r²SCAN+rVV10 run on RbCdAuS2 (space group P2/c) finished: dNN(Au–S) = 2.31 Å, dNN(Cd–S) = 2.60 Å, dNN(Rb–S) = 3.37 Å
r2SCAN run on ZnSnP2O7 (space group P-1) finished: ⟨V_Bader⟩(Zn) = 10.6 Å^3, ⟨V_Bader⟩(Sn) = 19.4 Å^3, ⟨V_Bader⟩(P) = 2.8 Å^3, ⟨V_Bader⟩(O) = 14.5 Å^3
r2SCAN run on ScY₈ (space group No. 139) finished: ⟨V_Bader⟩(Y) = 32.7 Å^3, ⟨V_Bader⟩(Sc) = 31.1 Å^3
r2SCAN run on LaMnIrGe2 (space group I-4m2) finished: magnetic moment = 0.00 μ_B/atom
r2SCAN run on Pd8Cu3Au8 (space group P-1) finished: formation energy per atom = -0.10 eV atom⁻¹
r2SCAN run on CCo₄Mn₂Zn₂ (space group No. 139) finished: magnetic moment = 1.22 μ_B/atom
r2SCAN run on EuKO₈W₂ (space group No. 15) finished: electron occupation of the 5d subshell per tungsten atom = 3.1, band center ε_5d − E_VBM of occupied W states = -3.99 eV, electron occupation of the 2p subshell per oxygen atom = 4.8, band center ε_2p − E_VBM of occupied O states = -2.25 eV
r2SCAN run on AuIn₄Rh₂ (space group No. 166) finished: electronic density of states N(EF) with SO coupling = 0.41 per eV per atom
r2SCAN run on CrRuV₆ (space group No. 200) finished: distance between nearest vanadium atoms = 2.35 Å, dNN(V–Cr) = 2.64 Å, dNN(V–Ru) = 2.65 Å
r2SCAN run on F₉HgPd₂Rb₃ (space group No. 164) finished: in-plane (ab) electron effective mass = 1.1 mₑ, electron m* (∥ c) = 1.5 mₑ
r2SCAN run on Au₃Ga₂Sr₂ (space group No. 63) finished: ⟨V_Bader⟩(Sr) = 18.7 Å^3, ⟨V_Bader⟩(Au) = 29.6 Å^3, ⟨V_Bader⟩(Ga) = 18.3 Å^3
r2SCAN run on MgNi₄Ta (space group No. 216) finished: computed electronic band gap = 0.00 eV
r2SCAN run on Ag₂GaMgZn (space group No. 156) finished: reflectivity for light of wavelength 450 nm = 70 %, reflectivity for light of wavelength 550 nm = 60 %, reflectivity for light of wavelength 633 nm = 57 %, reflectivity for light of wavelength 650 nm = 56 %
r2SCAN run on AsGa₂Pd₈ (space group No. 12) finished: reflectivity for light of wavelength 450 nm = 49 %, reflectivity for light of wavelength 550 nm = 54 %, reflectivity for light of wavelength 633 nm = 55 %, reflectivity for light of wavelength 650 nm = 55 %
r²SCAN+rVV10 run on C₆H₈BrN (space group No. 62) finished: formation energy per atom = -0.14 eV atom⁻¹
r2SCAN run on Mn3Pt12Sn (space group P4/mmm) finished: electron occupation of the 3d subshell per manganese atom = 5.5, band center ε_3d − EF of occupied Mn states = -2.87 eV, electron occupation of the 5d subshell per platinum atom = 9.0, band center ε_5d − EF of occupied Pt states = -3.43 eV, electron occupation of the 5s subshell per tin atom = 1.4, band center ε_5s − EF of occupied Sn states = -8.16 eV
HSE06 run on BeKScTe₃ (space group No. 63) finished: computed electronic band gap = 1.59 eV
r²SCAN+rVV10 run on C₄H₆CuO₆ (space group No. 14) finished: spin splitting between the valence band edges = 0.08 eV, conduction band edge splitting ΔEc between spin channels = 2.78 eV
r²SCAN+rVV10 run on Bi₂Cs₃NdTe₆ (space group No. 12) finished: energy separation between the two highest valence bands = 0.00 eV
r2SCAN run on AuNiRhZn₃Zr₃ (space group No. 174) finished: electron occupation of the 4d subshell per zirconium atom = 3.3, band center ε_4d − EF of occupied Zr states = -2.22 eV, electron occupation of the 3d subshell per nickel atom = 8.8, band center ε_3d − EF of occupied Ni states = -2.19 eV, electron occupation of the 4d subshell per rhodium atom = 8.4, band center ε_4d − EF of occupied Rh states = -2.98 eV
r2SCAN run on Sc₂Se₄Y (space group No. 10) finished: mean Bader charge on yttrium atoms = 1.87 e, mean Bader charge on scandium atoms = 1.74 e, mean Bader charge on selenium atoms = -1.34 e
HSE06 run on As₂Mn₃ (space group No. 36) finished: computed electronic band gap = 0.00 eV
r2SCAN run on B₄PuTc (space group No. 55) finished: largest sphere-integrated spin magnetic moment = 4.18 Bohr magnetons, energy difference E_non-AM − EAM between the most stable non-altermagnetic and altermagnetic orders = -61 meV per magnetic atom
r2SCAN run on Ag₃Al₂Ca (space group No. 191) finished: principal EFG component Vzz at the Al site = -2.07 ×10²¹ V/m², Al quadrupolar asymmetry parameter ηQ = 0.00, Al quadrupolar coupling magnitude = 7.34 MHz, highest nuclear quadrupole resonance frequency of aluminum = 2.20 MHz